crystal & symmetry & method & result \\
\hline
Al$_{6}$LaZn$_{2}$ & P4/mmm & r²SCAN & states at the Fermi level per eV per atom of its element (La 5d) 1.08; states at the Fermi level per eV per atom of its element (La 4f) 0.12; states at the Fermi level per eV per atom of its element (Zn 3d) 0.017; states at the Fermi level per eV per atom of its element (Al 3p) 0.36 \\
In4Sn2Bi & R-3m & r²SCAN & states at the Fermi level per eV per atom of its element (In 5s) 0.13; states at the Fermi level per eV per atom of its element (In 5p) 0.26; states at the Fermi level per eV per atom of its element (Sn 5s) 0.069; states at the Fermi level per eV per atom of its element (Sn 5p) 0.41; states at the Fermi level per eV per atom of its element (Bi 6s) 0.033; states at the Fermi level per eV per atom of its element (Bi 6p) 0.50 \\
AlLa$_{2}$Zn & Fm-3m & r²SCAN & states at the Fermi level per eV per atom of its element (La 5d) 1.27; states at the Fermi level per eV per atom of its element (La 4f) 0.13; states at the Fermi level per eV per atom of its element (Zn 3d) 0.014; states at the Fermi level per eV per atom of its element (Al 3p) 0.60 \\
AlCV$_{3}$ & Cmcm & r²SCAN & states at the Fermi level per eV per atom of its element (V 3d) 0.66; states at the Fermi level per eV per atom of its element (Al 3p) 0.072; states at the Fermi level per eV per atom of its element (C 2p) 0.032 \\
CoGa$_{5}$Ni$_{4}$ & P4/mmm & r²SCAN & states at the Fermi level per eV per atom of its element (Co 3d) 0.57; states at the Fermi level per eV per atom of its element (Ni 3d) 0.47; states at the Fermi level per eV per atom of its element (Ga 4s) 0.037; states at the Fermi level per eV per atom of its element (Ga 4p) 0.20 \\
Ir2PdAl8 & Immm & r²SCAN & states at the Fermi level per eV per atom of its element (Ir 5d) 0.20; states at the Fermi level per eV per atom of its element (Pd 4d) 0.16; states at the Fermi level per eV per atom of its element (Al 3p) 0.17 \\
Rb4Ag3NpBr12 & Im-3m & r²SCAN+U & states at the Fermi level per eV per atom of its element (Ag 4d) 0.36; states at the Fermi level per eV per atom of its element (Np 6d) 0.016; states at the Fermi level per eV per atom of its element (Np 5f) 0.032; states at the Fermi level per eV per atom of its element (Br 4p) 0.18 \\
Ni$_{15}$Zn$_{4}$Zr & P4/mmm & r²SCAN & states at the Fermi level per eV per atom of its element (Zr 4d) 0.29; states at the Fermi level per eV per atom of its element (Ni 3d) 0.64; states at the Fermi level per eV per atom of its element (Zn 3d) 0.021 \\
LiNdSn$_{2}$ & Cmcm & r²SCAN & states at the Fermi level per eV per atom of its element (Nd 5d) 0.47; states at the Fermi level per eV per atom of its element (Sn 5s) 0.043; states at the Fermi level per eV per atom of its element (Sn 5p) 0.21 \\
Fe$_{2}$NpSi$_{2}$ & I4/mmm & r²SCAN & states at the Fermi level per eV per atom of its element (Np 6d) 0.26; states at the Fermi level per eV per atom of its element (Np 5f) 0.49; states at the Fermi level per eV per atom of its element (Fe 3d) 0.56; states at the Fermi level per eV per atom of its element (Si 3p) 0.095 \\
Mg$_{3}$Y$_{4}$Zn & P4/mmm & r²SCAN & states at the Fermi level per eV per atom of its element (Y 4d) 1.24; states at the Fermi level per eV per atom of its element (Zn 3d) 0.021 \\
Ge$_{2}$Rh$_{4}$Si$_{2}$Zr$_{3}$ & Immm & r²SCAN & states at the Fermi level per eV per atom of its element (Zr 4d) 0.62; states at the Fermi level per eV per atom of its element (Rh 4d) 0.52; states at the Fermi level per eV per atom of its element (Ge 4s) 0.011; states at the Fermi level per eV per atom of its element (Ge 4p) 0.27; states at the Fermi level per eV per atom of its element (Si 3p) 0.25 \\